{"formula": "nitrogen dangling bond with two N–Si back bonds near the interface between SiO2 and Si3N4", "case": "4.4 Å into the amorphous Si3N4 from interface 1", "xc": "r²SCAN", "remark": "one site in one model; the glass itself may hold the carrier; the same calculation in HSE06 missed its lab check", "0/-1 CTL referenced to the VBM of amorphous Si3N4 [eV]": 0.73}